Crystal; Symmetry; Case; Method; Remark; Result
Zr2CoP; P21/m; -; GGA-PBEsol; -; bulk modulus 166 GPa
Co3InSnS2; R-3m; -; r2SCAN+rVV10; -; bulk modulus 120 GPa
(301) Cu8As surface; I4/mmm; -; RPBE; -; adsorption energy of O by RPBE 0.96 eV
HoTi53C27N27; P1; -; r²SCAN; -; energy of formation -1.48 eV/atom
AuScO2; P63/mmc; -; r²SCAN; -; "density 8.21 g/cm³; energy above competing phases 12 meV/atom"
La2InSb; Cmcm; -; r²SCAN; -; volume 34.8 Å³/atom
Li7VAs4; C2/c; -; r²SCAN; -; net moment 0.00 μB/atom
Nb4AlC3; P63/mmc; -; r2SCAN+rVV10; -; energy of formation -0.67 eV/atom
SrAlSiN3; Cc; -; DD-RSH-CAM with spin-orbit coupling; -; theoretical band gap 5.41 eV
AuInI4; I-4; -; HSE; -; "theoretical least direct gap 2.38 eV; theoretical band gap with spin-orbit coupling 2.07 eV"
K2AgP; Cmcm; (100) surface; r²SCAN; -; ionization energy 1.90 eV
LaZn3Ge; Cmcm; -; r²SCAN; -; energy of formation -0.53 eV/atom
(110) V2Ru3Be surface; P4/mmm; -; r²SCAN; -; surface energy 2.80 J/m2
ZrTi2O; Cmmm; -; r2SCAN+rVV10; -; energy of formation -1.59 eV/atom
Zr3NiO; Cmcm; (010) surface; r²SCAN; on the Zr side of (010), with the saddle 0.25 eV below the gas; barrier to splitting gaseous H2 in r2SCAN 0 eV
Y12Co5Bi; Immm; -; r²SCAN; -; "shear modulus 31 GPa; Young's modulus 79 GPa"
TiV2C2; Immm; lithium interstitial; r²SCAN; -; "binding energy of one added Li atom -2.22 eV; voltage for one added Li atom -2.22 V; volume that one added Li atom takes up 7.2 Å³; change of the cell's net moment with one Li atom added 0.00 μB"
Fe3CoAl4; P4/mmm; (104) surface; BEEF-vdW, on RPBE's structures; -; "adsorption energy of H by BEEF-vdW -0.57 eV; adsorption energy of N by BEEF-vdW -0.93 eV; adsorption energy of H less that of N by BEEF-vdW 0.37 eV"
LaPd2Ga; Pnma; -; r²SCAN; -; net moment 0.00 μB/atom
ZrGe2; Cmcm; (131) surface; GGA-PBEsol; -; work function 4.30 eV
Mg7Zn16BiAs16; C2/m; -; r2SCANh; -; volume 19.4 Å³/atom
Nb3B4; Immm; dilute Rh solute; r²SCAN; -; "heat of solution of Rh 0.52 eV; heat of solution of Rh at saturation 0.90 eV; change of volume by one atom of Rh -2.4 Å³"
InAsSe3; Cmc21; -; DD-RSH-CAM with spin-orbit coupling; -; theoretical excess of the least direct gap over the band gap by DD-RSH-CAM 0.50 eV
Ag2CdSnTe2Se2; C2; -; r2SCAN+rVV10; -; volume 30.4 Å³/atom
Ni4Rh3; I4/mmm; -; r²SCAN; -; "shear modulus 116 GPa; Young's modulus 297 GPa"
Sr4CaO5; I4/m; -; HSE; -; volume 16.5 Å³/atom
β-HfB2O5; -; neutral oxygen vacancy; r²SCAN; -; change of the net moment by a vacancy 0.00 μB
Ba2MgAsP; C2/m; -; r²SCAN; -; volume 31.1 Å³/atom
Ni2SbTe; P-6m2; -; r²SCAN; -; bulk modulus 114 GPa
Cr15Ta16TeO88; R3m; -; r2SCAN+rVV10; -; "density 5.10 g/cm³; energy above competing phases 12 meV/atom; cohesive energy 6.03 eV/atom"
(102) MgGa2SiAs4 surface; I-42m; -; r²SCAN; on (102), N next to Si, H to As; "barrier to splitting adsorbed NH3 in r2SCAN 1.04 eV; energy of NH3's fragments side by side in r2SCAN -0.98 eV; transition-state energy for splitting NH3 in r2SCAN -0.405 eV"
Zr2NbGe2; P4/mbm; -; a learned potential, on slabs that it relaxed and DFT didn't; -; "mean surface energy of the equilibrium shape, from slabs that a learned potential relaxed and DFT didn't 2.26 J/m²; share of the equilibrium shape on its main form of face, from slabs that a learned potential relaxed and DFT didn't 43.7 %; flatness of the equilibrium shape, from slabs that a learned potential relaxed and DFT didn't 1; elongation of the equilibrium shape, from slabs that a learned potential relaxed and DFT didn't 1; sphericity of the equilibrium shape, from slabs that a learned potential relaxed and DFT didn't 0.97"